Computed values

cyclo-C(CCH₂)CCHCHCH_ads at the Ni/Si-terminated NiSi(111) surface; r2SCAN+rVV10//rev-vdW-DF2 (remark: the same calculation in rev-vdW-DF2 missed its lab check); formation energy (reference species: CH₄(g), H₂(g)) 8.24 eV
gaseous Nb(NtBu)H, name: (tert-butylimido)hydridoniobium; ωB97M-V//ωB97X-D3(BJ) (remark: not checked against measurements; spin-contaminated); electron affinity (vertical) 0.65 eV
gaseous Cu(allyl)⁺, doublet, cation of: (allyl)copper; ωB97X-D3(BJ); zero-point energy 1.862 eV
e + SnHBr₂ → Br + SnHBr+ + 2e (dissociative ionization, gas phase); CCSD(T)//ωB97X-D3(BJ) (remark: not checked against measurements); 0 K thermochemical limit for the reaction 10.85 eV